Calculated properties

With r2SCAN+rVV10, we obtain for the reaction N-H* + Ru(EtCp)2 → N-Ru(EtCp)* + EtCpH (Ru(EtCp)2 = bis(ethylcyclopentadienyl)ruthenium) at a full inhibitor layer of CF3COOH (bound by CF3COOH + NH2* → C2O2F3* + NH3; 3.4 per nm²), less one molecule per cell, on a-Si3N4 with an areal density of 4.3 per nm² for NH2 and 4.3 per nm² for NH (in-plane cell area 1.16 nm²) (remark: one patch of a glass that a learned potential made; the slab has a lower form) a Bader charge of the reacting N atom at the transition state of -1.59 e, a Bader charge of the reacting H atom at the transition state of 0.32 e, a Bader charge of the reacting Ru atom at the transition state of 0.77 e and a Bader charge of the reacting C atom at the transition state of -0.14 e.